Calculated properties

crystal	case	functional	remark	result
ZnF$_{2}$(110) surface with one added formula unit of ZnF$_{2}$	reaction Zn(CH3)2* → Zn(CH3)2(g) at the added Zn atom (originally bonded to 5 F), surface unit cell of 1.65 nm²	r2SCAN+rVV10	not checked against measurements; a state may be metastable	E$_{des}$(etch product) 1.07 eV
1T-hafnium disulfide	carbon at the sulfur position	r2SCAN+rVV10	-	no. of unpaired electrons for defect charge +2 0.0; no. of unpaired electrons for defect charge +1 1; no. of unpaired electrons for defect charge -2 0.0; local magnetic moment on the C atom in charge state +1, within its PAW sphere 0.28 Bohr magnetons
OH-terminated amorphous HfO$_{2}$ (6.7 OH nm⁻²)	reaction O-H* + Hf(NEtMe)4 → O-Hf(NEtMe)3* + HNEtMe (Hf(NEtMe)4 = tetrakis(ethylmethylamido)hafnium) at a full inhibitor layer of trimethoxy(propyl)silane (bound by Si(nPr)(OMe)3 + H* → SiC5H13O2* + CH4O; 2.5 per nm²), 1.19 nm² supercell, gas pressure 10 Pa	transition-state theory on optB88-vdW//r2SCAN+rVV10	not checked against measurements; from a constrained structure, not a true saddle; one patch of a glass that a learned potential made; the final products' energy is unknown; with estimated vibrations	log10 of the site-normalised net rate (s⁻¹) at 150 °C, parallel reactions not considered -42.1; log10 of the site-normalised net rate (s⁻¹) at 250 °C, parallel reactions not considered -35.4; log10 of the site-normalised net rate (s⁻¹) at 350 °C, parallel reactions not considered -30.9
Mg solute at the Σ9 (114)[1$\bar{1}$0] STGB in bcc Mo	replacing Mo, 1.19 solute atoms per nm²	PBEsol + Landauer transport	the same calculation in r2SCAN missed its lab check on pure metals' clean boundaries; may not be converged	increase in resistance-area product over the clean boundary 0.013 fΩ m²; AR 0.852 fΩ m²; average electron reflection coefficient 52.0 %; Landauer conductance per unit area 0.6097 ×10¹⁵ S/m²